Computed values

| Compound | System | Theory | Ga-N Wiberg bond order (bond to the leaving group) | Intrinsic atomic orbital charge on the central Ga [e] | Intrinsic atomic orbital charge on the leaving N [e] | Ga-F Wiberg bond order (forming bond) |
|---|---|---|---|---|---|---|
| GaN model cluster GaCl<sub>2</sub>(H<sub>2</sub>O)-NHGa(OH)<sub>2</sub>(H<sub>2</sub>O) at the first transition state of its gallium–nitrogen bond cleavage by HF in aqueous medium | 3 further explicit waters, etchant at 1 mol/L, a path on which the metal first binds the new group; at this point: Ga-F forms | ωB97M-V/SMD//B3LYP-D4 | 0.52 | 1.02 | -0.94 | 0.16 |